At the r2SCAN+rVV10 level, Au(111) deposited on β-gallia-structured Ga2O3(010) (remark: this method failed a lab check: a work of adhesion's change between two substrates) shows a reversible work per unit area to separate the interface into two free surfaces of 1.14 J/m^2, a work of adhesion (limited to the metal's work of cohesion) of 1.14 J/m^2 and a contact angle (CA) of 94 degrees.
According to r2SCAN+rVV10, R-3c Ga2O3(10-11) on Pm-3m Ca3SnO(100) has a work per unit area to separate the interface into two free surfaces of 1.96 J/m^2, a shortest interatomic distance across the interface of 1.86 Å and an interface dipole Δ of 2.82 eV.
At the r2SCAN+rVV10 level, F-43m CdS(110) on Cm ScAl3N4(010) [wurtzite (11-20)] shows a work per unit area to separate the interface into two free surfaces of 1.00 J/m^2, a shortest interatomic distance across the interface of 2.20 Å and an interface dipole Δ of 1.03 eV.
At the r2SCAN+rVV10 level, Cu(111) deposited on Y2SiO5(001) (remark: this method failed a lab check: a work of adhesion's change between two substrates) shows a reversible work per unit area to separate the interface into two free surfaces of 0.91 J/m^2, a work of adhesion (limited to the metal's work of cohesion) of 0.91 J/m^2 and a contact angle (CA) of 121 degrees.
According to r2SCAN+rVV10, tetragonal PdS(101) on top of rhombohedral RbIO3(11-20) has a work per unit area to separate the interface into two free surfaces of 0.74 J/m^2, a shortest interatomic distance across the interface of 2.21 Å and an interface dipole Δ of 1.14 eV.
According to r2SCAN+rVV10, hexagonal Mo2GaC(10-10) on top of tetragonal LuPO4(100) (remark: this method failed a lab check: work of separation) has a work per unit area to separate the interface into two free surfaces of 0.49 J/m^2.
According to r2SCAN+rVV10, I4/mcm Co2B(110) on P63/mmc Dy(0001) has a work per unit area to separate the interface into two free surfaces of 4.38 J/m^2, a shortest interatomic distance across the interface of 2.48 Å and a junction contact potential of 1.18 eV.
According to r2SCAN+rVV10, C2/m CuAl(001) on P4/nmm CaHCl(001) (remark: this method failed a lab check: work of separation) has a work per unit area to separate the interface into two free surfaces of 0.41 J/m^2.
According to r2SCAN+rVV10, rhombohedral Bi(01-12) on top of tetragonal Nb3Si(100) has a work per unit area to separate the interface into two free surfaces of 2.16 J/m^2, a shortest interatomic distance across the interface of 2.80 Å and a junction contact potential of 0.45 eV.
According to r2SCAN+rVV10, Pnma LaGaO3(110) on P63/mmc WSe2(0001) has a work per unit area to separate the interface into two free surfaces of 0.36 J/m^2, a shortest interatomic distance across the interface of 3.09 Å and an interface dipole Δ of -0.05 eV.
According to r2SCAN+rVV10, P4/mmm MnAl(001) on I-42m Cu2HgGeS4(001) (remark: this method failed a lab check: work of separation) has a work per unit area to separate the interface into two free surfaces of 1.95 J/m^2.
According to r2SCAN+rVV10, Fd-3m Ca2Ta2O7(110) on F-43m InAs(110) has a work per unit area to separate the interface into two free surfaces of 0.38 J/m^2, a shortest interatomic distance across the interface of 2.13 Å and an interface dipole Δ of -1.29 eV.
According to r2SCAN+rVV10, F-43m TiPtGe(100) on Pnma SrHfO3(010) has a work per unit area to separate the interface into two free surfaces of 1.61 J/m^2, a shortest interatomic distance across the interface of 2.09 Å and an interface dipole Δ of 1.42 eV.
According to r2SCAN+rVV10, chalcopyrite AgAlTe2(103) on top of chalcopyrite CuInTe2(103), fit 2 has a reversible work per unit area to separate the interface into two free surfaces of 1.25 J/m^2, a shortest interatomic distance across the interface of 2.58 Å and an interface dipole Δ of 0.42 eV.
At the r2SCAN+rVV10 level, cubic InAs(110) on top of t-HfO2(100) shows a work per unit area to separate the interface into two free surfaces of 0.77 J/m^2, a shortest interatomic distance across the interface of 2.18 Å and an interface dipole Δ of 0.96 eV.
At the r2SCAN+rVV10 level, P6/mmm NbB2(0001) on 6H SiC(0001)B (remark: this method failed a lab check: work of separation) shows a work per unit area to separate the interface into two free surfaces of 5.57 J/m^2.